DFT results

Q: What does r2SCAN+rVV10 give for NF3 adsorbed on bare monoclinic ZrO2(-111) (coverage 0.75 per nm², intact) (remark: at best metastable, as a reacted form is lower in r2SCAN+rVV10)?
A: The shortest N-Zr bond length between adsorbate and surface is 2.66 angstrom and the largest F-N bond length change upon adsorption is -0.021 angstrom.